DFT results

- 4H-SiC (P63mc), Mn on Si's site, 4H polytype, quasi-cubic (k) Si site, charge -1, 4 unpaired electrons: DFT-HSE06 (remark: its small supercell probably lowers the symmetry; rough, as its electronic state depends on the k-points) on-site force constant of Mn along the softest direction 13.2 eV/Å², Mn self-force constant in the principal direction of intermediate stiffness 18.1 eV/Å², Mn self-force constant along the stiffest principal axis 18.6 eV/Å²